{"compound": "Ru(acac)2(CO)2* → Ru(acac)(CO)2* + acac* on Ru(10-15) with 5.9 Si nm⁻² preadsorbed", "system": "1.69 nm² cell, acac: acetylacetonate", "method": "rev-vdW-DF2", "remark": "this method missed its lab check on clean surfaces' barriers; DFT didn't follow the whole path", "activation energy from the adsorbed reactant [eV]": 0.76, "apparent activation barrier, referenced to the gas-phase reactant [eV]": -1.11}